DFT results

At the r2SCAN+rVV10 level, polar orthorhombic (Pca21) ZrO2 with La on 6.25% of the cation sites, Ti on 3.12% of the cation sites and compensating vacancies on 1.56% of the O sites (stress-free, one quasi-random Zr29La2TiO63 cell, single domain, axis 1 the long one and 3 along the polarization as counted from fluorite) (remark: not checked against measurements) shows an elastic constant C44 of 79 GPa, an elastic constant C55 of 70 GPa and an elastic constant C66 of 103 GPa.

At the DFT-PBEsol level, Hf0.5Zr0.5O2 in the polar orthorhombic (Pca2₁) phase with anion-site N (3.12%) and compensating vacancies on 1.56% of the O sites ((001) film, +2% biaxial strain, Hf16Zr16O61N2 SQS cell, single domain, axis 1 = long axis, axis 3 ∥ P (fluorite reference)) (remark: not checked against measurements) shows an elastic constant C44 of 78 GPa, an elastic constant C55 of 69 GPa and an elastic constant C66 of 97 GPa.